DFT results

Si substituting for Cu at the Σ5 (310)[001] symmetric tilt grain boundary in θ-CuAl2, solute coverage 1.1 atoms/nm² / PBEsol (remark: not checked against measurements; may include another fault beside the boundary; the solute's site lies off the boundary plane) / E_seg at the most stable site vs. the same site type in bulk CuAl2 (negative if bound): 0.02 eV